{"compound": "amorphous SiO₂ with 4.1×10¹⁴ OH/cm²", "system": "pentakis(dimethylamido)tantalum adsorbed on a full inhibitor layer of acetic acid (bound by AcOH + OH* → C2H3O2* + H2O; 3.4 per nm²), less one molecule per cell,, simulation cell cross-section 1.45 nm²", "method": "HSE06-D3(BJ)//r2SCAN+rVV10", "remark": "not checked against measurements; one patch of a glass that a learned potential made; the slab has a lower form", "adsorption energy of the intact molecule, negative when bound [eV]": -0.89}